ordered Cs0.75Rb0.25Te (#6) by HSE06 (remark: doubtful: it includes the strain energy of another functional's geometry) → E_mix (ref. CsTe and RbTe, both Pbam) 3.159 meV/atom